Calculated properties

CuNi2Sn(100) (Ama2), thickness t = 6.4 Å by DFT (PBE) (remark: doubtful: it includes the strain energy of another functional's geometry) → E_surf 1.4 J/m^2
AlMg4Sb (R-3m), neutral Sb-site vacancy (V_{Sb}), 24 atoms per supercell by SCAN (remark: doubtful) → electronic density of states near the Fermi level (within about 0.4 eV) 0.290 states/eV per atom
lanthanum oxide (La2O3) (P-3m1), (0001) face, thickness t = 5.9 Å by DFT (PBE) → ionisation energy 5.6 eV
Y2TaNbO8 (C2), neutral Y vacancy (site 2 of 2), 24-atom cell by HSE06 hybrid DFT → total magnetic moment per cell 1 Bohr magnetons, max. atomic spin moment m_s 0.644 Bohr magnetons
AlInGa2N2As2 (Pmm2) by DFT (PBEsol) → lattice parameter a 3.583 angstrom, b-axis length 3.687 angstrom, lattice parameter c 20.92 angstrom
CHfK4S6(010) (Imm2), thickness t = 11.3 Å by DFT (PBEsol) → ionisation energy 4.9 eV
AgAl5Ta2 (P4/mmm), neutral Al-site vacancy (V_{Al}) (next to 8 Al and 4 Ta), 32 atoms per supercell by r2SCAN meta-GGA → electronic density of states near the Fermi level (within about 0.4 eV) 0.664 states/eV per atom
Cd2ZnS2Se (P3m1), (11-20) surface, 6.2 Å film by PET-MAD-S 1.6+D3(BJ) (machine-learned potential) → E_surf 0.6 J/m^2